Calculated properties

* CdAlB4 in P6/mmm, hexagonal: HSE06 (remark: doubtful: it includes the strain energy of another functional's geometry) E_form 0.2 eV per atom
* In2GaN3 in P-3m1, at 20 GPa: PET-MAD-S 1.6 (machine-learned potential) atomic volume 11 Å^3/atom